DFT results

When Sn3O2 (P21) is calculated with r2SCAN+rVV10, the formation enthalpy is -1.10 eV per atom.